Simulation summary

compound, symmetry, method, E_form [eV/atom], lab value
HfLaO5Sb, P21/c, r2SCAN+rVV10, -3.07, -
Cu3O6V2, C2/m, r2SCAN+U, -1.63, -
GaMo3N5, Cm, r2SCAN, -0.50, -
Hf2PtS5, Cmcm, r2SCAN+rVV10, -1.25, -
Au2Cs4Pt, Pnma, r2SCAN, -0.24, -
SiTa4, P21/m, r2SCAN, -0.38, -
As2O3, I213, r2SCAN, -1.16, "As2O3 (monoclinic, P21/c): formation enthalpy = -156.29 kcal/mol (298 K)"
HfN4Si2, P21/c, r2SCAN, -1.41, -
O2TeZn3, I4/mmm, r2SCAN+rVV10, -1.02, -
Al2Te2S, Cmc21, r2SCAN+rVV10, -0.72, -
S, Pnnm, r2SCAN+D4, 0.01, "S (monoclinic, P21/c): formation enthalpy = 0.3 kJ/mol (298 K, relative to rhombic S)"
RuSbTe4, P21/c, r2SCAN+rVV10, -0.08, -
O5RuY2, P21/c, r2SCAN, -2.84, -
HfInPSe6, P-1, r2SCAN+rVV10, -0.69, -
hexagonal tungsten bronze-type AlF3, -, r2SCAN, -3.86, "AlF3 (hexagonal, R-3c): formation enthalpy = -1504.1 kJ/mol (298 K)"
Mg2MnN4Ru, P21/m, r2SCAN, -0.58, -
Cl4FSb, I4/m, optB86b-vdW, -1.12, -
SrZnNiO3, Cmcm, r2SCAN+U, -1.85, -
Sc3PtZn2, P-3m1, r2SCAN, -0.74, -
GeInSi, Cmcm, r2SCAN, 0.03, -
Ba3InN4Sc, P21/m, r2SCAN+rVV10, -0.96, -
Au6Ti, C2/m, r2SCAN, -0.21, -
antiperovskite MgCo3C, Pm-3m, PBEsol, -0.11, -
CsH6RhSr, F-43m, r2SCAN, -0.47, -